DFT results

crystal, symmetry, system, theory, remark, result
rhombohedral scandium trifluoride, "R-3c, rhombohedral", -, DFT-HSE06, -, calculated minimum direct band gap 8.655 eV
ordered In0.5Ga0.25Al0.25N, "Pm, monoclinic", -1% strain applied along the [010] axis, DFT (LDA), -, average volume per atom 12.9 Å³/atom
L21 ZnCo2Ge, -, cell parameters taken from FeCo2Ge, WC, -, calculated band-gap energy 0.00 eV
GaAl2Sb3, "Cc, monoclinic", -, DFT-PBEsol, -, average volume per atom 29.1 Å³/atom
MgSiSb2, "P4/mmm, tetragonal", -, rev-vdW-DF2, -, density of states N(E) averaged over approximately EF ± 0.2 eV 0.519 states/eV per atom
MoSeTe, "P63mc, hexagonal", under biaxial strain of -0.5% in the (0001) plane, GW (G0W0@PBE), -, calculated minimum direct band gap 1.614 eV
Mg3SSe2, "I-4m2, tetragonal", -, DFT-r2SCAN, -, bulk modulus K 54 GPa
HfWCN, P3m1, -, DFT-PBE, -, average volume per atom 11.3 Å³/atom
Fe2CoMn, "R-3m, rhombohedral", -, LAK, doubtful: it includes the strain energy of another functional's geometry, E_f 0.52 eV per atom
Mg4As2S, "P4/mmm, tetragonal", -, PBE+D4, -, calculated band-gap energy 0.00 eV
rock-salt zirconium mononitride, "Fm-3m, cubic", under biaxial strain of -3% in the (001) plane, DFT-PBE, -, lowest ω_opt(Γ) (< 0 if imaginary) 443.7 1/cm
RbLiFBr, R3m, -, DFT-PBEsol, -, calculated density 3.610 g cm⁻³; mean nearest-neighbour distance 2.628 Å; unit-cell edge length a 3.928 Å; lattice constant c 19.75 Å; average nearest-neighbor distance at the 3-coordinate F site 2.650 Å
tantalum mononitride, "I41md, tetragonal", under biaxial strain of -2% in the (001) plane, DFT-r2SCAN, -, lattice strain Δd/d0 of the (001) planes 0.930 %
Pd2CoPtGe4, "Pm, monoclinic", -, MACE-MPA-0 (machine-learned potential), -, G_Hill 49.86 GPa; polycrystalline Young's modulus (Hill) 133.1 GPa; isotropic Poisson ratio (VRH) 0.335; longitudinal wave velocity of the polycrystalline aggregate 4.475 km/s; transverse sound velocity vt of the polycrystalline aggregate 2.229 km/s; Debye temperature ΘD from the average sound velocity 297.6 K
Cu2FeSiTe4, "Fmm2, orthorhombic", under biaxial strain of -0.8% in the (001) plane, SevenNet-0 (machine-learned potential), -, average volume per atom 26.8 Å³/atom
Ni2RhAl3, "P4/mmm, tetragonal", -, DFT-PBE, -, resistivity–mean free path product in the basal plane 10.30 10⁻¹⁶ Ω m²; c-axis resistivity scaling figure of merit (ρ0λ) 9.850 10⁻¹⁶ Ω m²; isotropic Poisson ratio (VRH) 0.296; longitudinal wave velocity of the polycrystalline aggregate 6.477 km/s; transverse sound velocity vt of the polycrystalline aggregate 3.485 km/s; Debye temperature ΘD from the average sound velocity 497.7 K
Au2PdSn, P-6m2, -, DFT-PBEsol, -, lowest ω_opt(Γ) (< 0 if imaginary) 87.34 1/cm
tantalum arsenide, "I41md, tetragonal", under biaxial strain of -0.5% in the (001) plane, DFT-PBEsol, -, lattice strain Δd/d0 of the (001) planes 0.573 %
YGaO3, "P3m1, trigonal", -, DFT-PBE, -, E_f -2.54 eV per atom
ordered GaSb0.25As0.5P0.25, "P-42m, tetragonal", -, PET-OMat-S (machine-learned potential), -, average volume per atom 24.6 Å³/atom
AgNiAsCl, "R3m, rhombohedral", 10 GPa, DFT-PBEsol, -, (V − V0)/V0 -10.65 %
YNbSe4, "P-6m2, hexagonal", -, LDA (VWN), -, density of states N(E) averaged over approximately EF ± 0.2 eV 1.140 states/eV per atom
kesterite-type copper zinc tin sulfide, -, -, revPBE+D3(BJ), -, calculated minimum direct band gap 0.384 eV
ordered Si0.5Sn0.5, "P3m1, trigonal", -, DFT-PBEsol, -, E_f 0.15 eV per atom